First-principles data

Ni2 Pd1 Sc3 (No. 123) / DFT-HSE06 / bulk modulus B 115 GPa
Ga1 P1 Si1 Sr2 (No. 11) / PET-OMat-S (machine-learned potential) / bulk modulus B 36 GPa
Co3 Ir1 Mo1 Ni3 (No. 115) / DFT-r2SCAN (remark: doubtful) / bulk modulus B 224 GPa
Ge3 W2 (No. 12) / PET-OMAD-S (machine-learned potential) / bulk modulus B 154 GPa
Li2CaAg2Bi2 (R-3m) / PET-OMAD-S (machine-learned potential) / bulk modulus B 40 GPa
Ba2ZnHgO4 (P2/m) / DFT-PBEsol / bulk modulus B 53 GPa
Fe2 V2 W1 (No. 166) / MACE-MPA-0 (machine-learned potential) / bulk modulus B 196 GPa
In1 Li1 Nb1 Rh1 (No. 216), on the lattice of LiNbRhAl / MACE-MPA-0 (machine-learned potential) / bulk modulus B 246 GPa
C23H11F5Te2S2 (P-1) / rVV10 / bulk modulus B 13 GPa
Cl6 Li1 Na1 Sn2 (No. 146) / MACE-MPA-0 (machine-learned potential) / bulk modulus B 7 GPa
Ca1 In2 Se4 (No. 111) / DFT-PBEsol / bulk modulus B 26 GPa
Li2RaPbSe4 (I-42m) / PET-MAD-S 1.6 (machine-learned potential) / bulk modulus B 28 GPa
Ba2 O5 Zr2 (No. 123) / SevenNet-0 (machine-learned potential) / bulk modulus B 115 GPa
Ac1 Fe1 H6 K1 (No. 156) / PET-OMat-S (machine-learned potential) / bulk modulus B 25 GPa
Co1 O3 Pd1 (No. 146), R3 order with 62% unlike pairs / MACE-MPA-0 (machine-learned potential) / bulk modulus B 160 GPa
Cr2Ir (Cmcm) / MACE-MPA-0 (machine-learned potential) / bulk modulus B 156 GPa